1. wolframite-type ferrous molybdate(110) surface (#13), 3.6 Å slab: HSE06 (remark: doubtful: it includes the strain energy of another functional's geometry) surface energy per unit area 0.65 J/m2